First-principles data

Formula & Space group & Functional & Remark & ΔE$_{f}$ [eV atom⁻¹] \\
\hline
Sr3In4 & Immm & vdW-DF3-opt2 & doubtful: it relaxed to a cell whose proportions differ from the given one's by over 8% & -0.48 \\